DFT results

When Sc₆Ir₃RhCu₂ in Cm is calculated with DFT-r2SCAN, the mean Ir–neighbor distance (8 nearest neighbors) is 2.789 angstrom and the mean Rh–neighbor distance (8 nearest neighbors) is 2.792 angstrom. When the (010) face of TiRh₂ in Pnma (8.2 Å thick) is calculated with r2SCAN+SOC, the electronic density of states near the Fermi level (within about 0.2 eV) is 0.739 states/eV per atom. We ran DFT-HSE06 on a (11-20) surface slab of Mg₂YAs₂ (≈11-Å-thick layer, indices in the ordered crystal's lattice basis) and found that its electronic density of states near the Fermi level (within about 0.2 eV) is 0.373 states/eV per atom. We ran LAK on the (010) face of Mg₃WO₆ in P2₁/c (10.6 Å thick) and found that its electron affinity (EA) is 2.67 eV. When the (010) face of Cs₂SiH₂F₄ in C2/m (11.8 Å thick) is calculated with DFT-HSE06 (remark: doubtful: it includes the strain energy of another functional's geometry), the surface formation energy is 0.33 J/m2. We ran r2SCAN+SOC on Ca₄La₃YIr₄Zn₄ in C2 (remark: doubtful: it includes the strain energy of another functional's geometry) and found that its heat of formation is -0.52 eV atom⁻¹. When a Pb-on-Al substitution (site 4 of 7) in WAl₄ in Cm (1 in every 24 substituted) is calculated with DFT-HSE06, the electronic density of states near the Fermi level (within about 0.4 eV) is 0.186 states/eV per atom. When the (001) face of NaCdAs in Pnma (8.0 Å thick) is calculated with DFT (LDA), the calculated direct band gap is 0.208 eV.